First-principles data

| crystal | symmetry | case | method | remark | result | measured |
|---|---|---|---|---|---|---|
| Mo2Ru3Ir2Rh | Amm2, #38 | - | DFT (r2SCAN) | - | cell volume per atom 14.1 Å³/atom | - |
| In | Cmcm, #63 | - | AM05 | doubtful: the k-mesh, or the interpolation on it, may be too coarse | near-Fermi-level density of states (DOS, window half-width ≈ 0.2 eV) 0.470 states/eV per atom | - |
| Al4N2PAs | Pmm2, #25 | - | hybrid DFT (HSE06) | - | calculated electronic band gap 0.00 eV | - |
| NaSnP | R3m, #160 | - | MACE-MPA-0 (machine-learned potential) | - | lowest optical phonon frequency at Γ (imaginary shown as negative) 101.5 cm⁻¹ | - |
| Zr2AuGa | I4/mmm, #139 | - | DFT (PBEsol) | - | ρ(300 K) 27.8 uOhm cm | - |
| Sr2MnCdO2Se2 | Cm, #8 | - | PET-OMat-S (machine-learned potential) | - | Voigt–Reuss–Hill shear modulus 22.24 GPa; VRH Young's modulus 58.31 GPa; Γ-point frequency of the computational cell's topmost phonon branch 546.3 cm⁻¹; isotropic Poisson ratio (VRH) 0.311; polycrystalline longitudinal elastic wave velocity v_l 4.123 km s⁻¹; shear sound speed (polycrystalline) 2.160 km s⁻¹ | - |
| Ir4CuAl3 | P4/mmm | - | HSE12s | - | calculated electronic band gap 0.00 eV | - |
| GaAs | P42/mnm, #136 | - | SCAN0 | - | calculated electronic band gap 2.10 eV | GaAs (F-43m): band gap 1.42 eV (300 K, bulk) |
| Mg5SSeTe3 | R3m, #160 | - | DFT (r2SCAN) | - | average electron effective mass 0.24 m₀ | - |
| KAgBiCl6 | C2, #5 | - | MS1 | doubtful: the average over energy may be far from the value at the Fermi level itself, and can even change the other way | near-Fermi-level density of states (DOS, window half-width ≈ 0.2 eV) 0.604 states/eV per atom | - |
| Hf3BN2 | Immm, #71 | - | WC | - | near-Fermi-level density of states (DOS, window half-width ≈ 0.2 eV) 0.234 states/eV per atom | - |
| MgAlGaSnAs4 | I-4 | at 1 GPa | hybrid DFT (HSE06) | - | calculated electronic band gap 1.60 eV | - |
| CaCo2BP | I4mm, #107 | - | optB86b-vdW | - | enthalpy of formation -0.67 eV/atom | - |
| LuScAl4S8 | C2/m, #12 | - | TM | doubtful: it includes the strain energy of another functional's geometry | enthalpy of formation -1.29 eV/atom | - |
| Cu2SnO2 | C2/c, #15 | - | DFT (r2SCAN) | without LO-TO splitting | ω_max(Γ) 578 cm⁻¹ | - |
| SrMgPO4F | C2/c | - | DFT (LDA) | doubtful | hole eff. mass (directional harmonic avg.) 2.653 m₀ | - |
| Rb2TiBrCl5 | I4mm, #107 | - | DFT (PBEsol) | - | shear sound speed (polycrystalline) 1.480 km s⁻¹; Debye temperature from elastic constants 161.9 K | - |
| W6IrAl | Pm-3, #200 | - | DFT (r2SCAN) | - | λ_e-ph 0.983; electronic mean free path at room temperature 2.265 nm | - |
| ordered Sn0.25Si0.75 | P-4m2, #115 | - | hybrid DFT (HSE06) | - | calculated minimum direct band gap 1.065 eV | - |
| Ag2TlInI4 | P2/m | - | GAM | doubtful: it includes the strain energy of another functional's geometry | enthalpy of formation -0.50 eV/atom | - |
| LiLuAg | P-62m, #189 | - | DFT (PBEsol) | - | Debye temperature from elastic constants 168.6 K | - |
| CaIn2Sb | C2/m, #12 | - | DFT (LDA) | - | cell volume per atom 25.1 Å³/atom | - |
| YCrF6 | Fm-3m, #225 | - | DFT (PBEsol) | doubtful | average electron effective mass 1.39 m₀ | - |
| RbMgSb | P4/nmm, #129 | - | DFT (PBEsol) | - | bulk modulus 22 GPa | - |